SevenNet-l3i5 (machine-learned potential) run on Y6Zn3Al2Ga in Immm finished: bulk modulus = 64 GPa
PET-OMAD-S (machine-learned potential) run on WAlS3O in P-1 finished: bulk modulus = 58 GPa
SG4 run on Pd2Cd3 in P-3m1 finished: bulk modulus = 101 GPa
PBEsol run on In2AlBSb4 in Amm2 finished: bulk modulus = 53 GPa